HSE06 gives the (100) surface of Sr3Al2Bi4 in C2/c (ending in half a plane of Sr over Bi, from the bulk band edges) an ionization potential of 2.2 eV.